When the I adatom on Si-terminated C54-TiSi2(111) with 15.4 preadsorbed Si atoms per nm² (1.36 nm² cell) is calculated with r2SCAN+rVV10//rev-vdW-DF2 (remark: the same calculation in rev-vdW-DF2 missed its lab check on clean surfaces; the surface itself rearranges; the layer rearranges into a lower form than its reference; the layer is metastable), the E_ads (negative if bound) is -2.92 eV and the adsorption energy penalty vs. the clean surface (positive = weaker binding) is -0.47 eV.
We ran r2SCAN ΔSCF on r2SCAN+rVV10 geometries on a C atom (bonded to H, C and S, and to Si of the surface; one of 2 alike) of intact adsorbed thiophene on adsorbate-free Si(100) with buckled Si-Si dimers in a p(2×2) arrangement (coverage 0.85 per nm²) (remark: its lab check passed, but had no case like this) and found that its C 1s core-electron binding energy (CEBE) from the adsorbate-free substrate's vacuum level on a scale anchored to one measured line is 289.63 eV.
We ran r2SCAN on HSE06 geometries on the O-Ge pair (O_i–Ge_Si) in quartz (silica) [P3221] (charge +2, spin 1, about C1 symmetry, nucleus: Si with 4 O at 1.55 to 1.93 Å, 2.77 Å from the atom with the most spin) (remark: the isotropic part lacks core polarization) and found that its isotropic hyperfine constant a(²⁹Si) is -9.18 MHz and its axial spin-dipolar term b of the ²⁹Si A-tensor (A∥ = a_iso + 2b) is -2.53 MHz.
We ran PBEsol on HSE06 geometries on C on O's site next to F on O's site in β-Ga2O3 [C2/m] (charge 0, spin 1/2, on the O site with 3 Ga at a mean 1.91 Å and the O site with 3 Ga at a mean 1.87 Å, about C1 symmetry, nucleus: Ga with 1 C at 1.87 Å and 3 O at 1.87 to 1.90 Å, 1.87 Å from the atom with the most spin) (remark: this charge is never the stable one; the isotropic part lacks core polarization) and found that its isotropic hf interaction constant a of ⁶⁹Ga is -168 MHz and its dipolar hyperfine coupling T(⁶⁹Ga) (A∥ = A_iso + 2T) is 6.65 MHz.
We ran harmonic transition-state theory on rev-vdW-DF2 on PF* dissociation to F* and P* on the Rh(211) surface (remark: this method missed its lab check on barriers) and found that its log10(k_1/s⁻¹), forward step, T = 200 °C is 3.5, its log10(k_1/s⁻¹), forward step, T = 300 °C is 5.1, its log10(k_1/s⁻¹), forward step, T = 400 °C is 6.3 and its log10 of the backward rate constant in site⁻¹ s⁻¹ at 300 °C and unit coverages is 4.7.
We ran DD-PBE0 on O2 as a molecular interstitial in an amorphous In2O3 matrix (at a site beside a void where it rests at charge 0 as a triplet O2 molecule, with O bonded to no metal, and O bonded to In at 2.62 Å) (remark: a learned potential made the glass; not checked against measurements, and a related check on crystals missed; one site in one model) and found that its (0/2−) level's depth below the conduction band minimum is 0.54 eV, its (0/−) level's depth below the conduction band minimum is 0.28 eV and its (−/2−) level's depth below the conduction band minimum is 0.80 eV.
We ran ωB97M-V//ωB97X-D3(BJ) on the gas-phase ion-pair formation e⁻ + In(vinyl)2 → In(vinyl)⁺ + C2H3⁻ + e⁻ (remark: not checked against measurements) and found that its thermodynamic energy threshold E_thr at 0 K is 8.23 eV.
We ran DD-PBE0 on HSE06 geometries on a Cl dopant on an O site (ClO) in monoclinic zirconia [P21/c] (charge 0, spin 1/2, on the O site with 3 Zr at a mean 2.09 Å, about C1 symmetry, nucleus: Zr with 6 O at 2.10 to 2.27 Å and 1 Cl at 2.44 Å, with the most spin) and found that its site spin magnetisation (Voronoi-cell integration) is 0.380 electrons.
We ran r2SCAN on r2SCAN+rVV10 geometries on the adsorbed product of the step TiCl3* → TiCl2* + Cl* (earlier: TiCl4 dissociates at its bond to Cl) on clean Ir(111) (coverage 0.98 per nm²) (remark: the product may have lower forms) and found that its post-adsorption work function φ is 5.34 eV.
When one Ru atom coadsorbed with 0.25 monolayer of O on Cu(111) is calculated with PBEsol (remark: not checked against measurements; the adatom is metastable, as it's lower once it enters or rearranges the surface; the added element's arrangement is assumed), the E_a for hopping along the fast-diffusion direction is 1.648 eV.
When the reactant complex (RC) for the abstraction CoCl2(g) + H(g) → CoCl(g) + HCl(g) (triplet) is calculated with PW6B95-D3(BJ)//ωB97X-D3(BJ) (remark: not checked against measurements), the relative enthalpy at 298 K (vs. separated reactants) is -116.1 kJ mol⁻¹.
When layered hexagonal (held flat) Zn0.67Mg0.33O with uncompensated vacancies on 6.25% of the O sites (stress-free, one quasi-random Zn32Mg16O45 cell) is calculated with r2SCAN (remark: not checked against measurements), the unit-cell dimension a is 3.409 Å and the c-axis lattice constant is 4.370 Å.
When the reaction H2O(g) → OH* + H* (dissociative adsorption; OH goes to the In atom and H to the P atom) at two top atoms that surface each other across a trough (bare In and bare P) on bare InP(110) (1.47 nm² cell) is calculated with r2SCAN+rVV10 (remark: not checked against measurements), the adsorption energy E_ads of the reactant (negative = exothermic) is -0.99 eV and the reaction energy ΔE (separated reactants → product) is -0.26 eV.
We ran DD-PBE0 on HSE06 geometries on C on O's site in MgO [Fm-3m] (charge +2, spin 1, about C2v symmetry) (remark: such values missed their lab check; this charge is never the stable one; not corrected for spin contamination; values under 150 MHz may be the supercell's) and found that its axial ZFS D_SS from the spin-spin interaction alone is 22902 MHz and its magnitude of the transverse zero-field splitting from dipolar spin-spin coupling alone is 64 MHz.
When the aqueous cleavage of the B-O bond of [B(OH)F2-OSiH3]⁻ (a cluster model of borosilicate glass) by HF with H3O⁺ (3 further explicit waters, etchant at 1 mol/L, its parts already together, dissociative path) is calculated with LC-ωPBE-D3(BJ)/SMD//B3LYP-D4 (remark: this method missed its lab check), the complexation free energy at 25 °C (reactant complex minus separated reactants) is 0.0 kJ mol⁻¹, the Gibbs energy of the first transition state relative to the separated reactants (B-O breaks and 2 H transfers, 25 °C) is 51.2 kJ/mol, the Gibbs energy of the reaction intermediate referenced to the infinitely separated reactants (after bond scission, with no group in its place, 25 °C) is 45.7 kJ mol⁻¹ and the Gibbs free energy of the product complex relative to the separated reactants at 25 °C is -12.5 kJ mol⁻¹.
We ran scalar-relativistic MP2 on a neutral Pd atom interacting with a neutral Re atom in vacuum (lowest electronic state found, spin-unrestricted) (remark: unlike r2SCAN's) and found that its difference between the numbers of majority- and minority-spin electrons at 0.4 Å is 3, its difference between the numbers of majority- and minority-spin electrons at 1.1 Å is 3 and its difference between the numbers of majority- and minority-spin electrons at 1.6 Å is 1.
We ran r2SCAN on Cu2 Se2 Tl1 [I4/mmm] (r2SCAN structure) and found that its mean Fermi velocity v_F is 4.27 ×10⁵ m/s.
When an O atom (bonded to 4 In; 3.88 Å from the defect) at an O vacancy (charge 0; the missing O was bonded to 3 In and 1 Zn; nearest metals Zn at 1.7 Å, In at 2.1 Å, In at 2.1 Å, In at 2.6 Å and In at 3.5 Å) in amorphous In-Ga-Zn oxide (In:Ga:Zn = 2:1:1) is calculated with r2SCAN (remark: such values missed their lab check; a learned potential made the glass), the NQCC C_Q for ¹⁷O is 2.03 MHz and the asymmetry parameter of the nuclear quadrupole interaction is 0.63.
When interstitial hydrogen near the HfO2/Si(001) heterointerface (6.9 Å into the amorphous HfO2 from interface 2, the lower (001) face of Si against HfO2, bonded to 1 O at charge +1, bonded to 2 Hf at charge -1, Fermi level at the VBM of Si, against H2 molecules) is calculated with HSE06 (remark: one site in one model; not checked against measurements), the E_f (q = +1) is -0.54 eV and the E_f (q = -1) is 1.96 eV.
We ran ωB97M-V without VV10//ωB97X-D3(BJ) on gaseous Ge(NCO)4 (name: tetrakis(isocyanato)germane) and found that its dipole moment is 0.03 D.
When HF-induced splitting of Ga(OH)F(H2O)-OGa(OH)2(H2O) (Ga2O3 model cluster) at its Ga–O bond under aqueous conditions (3 further explicit waters, etchant at 1 mol/L, a path on which the metal first binds the new group) is calculated with r2SCAN-D4/SMD//B3LYP-D4 (remark: this method missed its lab check; the metal has fewer neighbors than in many solids, so may react far more easily than its film; the metal may hold too few waters; ωB97M-V's barriers on metals are below measured ones; forms with a further bridge, which can be much lower, were left out), the Gibbs free energy barrier at 25 °C (largest rise from the reactants or any preceding minimum) is 35.8 kJ mol⁻¹ and the log10 of the reaction rate per bond in 1/s from the Eyring equation at 25 °C with 1 M etchant is 6.5.
We ran B3LYP-D4/C-PCM on the second transition state in the aqueous cleavage of the Si-O bond of Si(OH)F2-OSiH3 (a cluster model of SiO2) by H2O2 (keeping its O-O bond) (3 further explicit waters, etchant at 1 mol/L, associative path; at this point: H transfer) and found that its length of the Si–O bond to the leaving group is 1.850 Å and its absolute value of the imaginary frequency is 458 1/cm.
When an intermediate of the gas-phase ligand exchange NiCp2 + AlCl3 → NiCpCl + AlCpCl2 (triplet, with both the old and the new bonds) is calculated with ωB97M-V//ωB97X-D3(BJ) (remark: not checked against measurements), the relative enthalpy at 298 K (vs. separated reactants) is -60.9 kJ mol⁻¹.
When one Xe atom in Si4O5N2 (amorphous) (at one cell's lowest site, centred 2.83 Å from the nearest atom of the undisturbed glass, closest contact Xe to O 3.00 Å) is calculated with r2SCAN+rVV10 (remark: not checked against measurements; a learned potential made the glass), the E_sol (vs. free gas, < 0 if bound) is 0.38 eV and the zero-point vibrational energy (ZPVE) correction to the solution energy is 0.01 eV.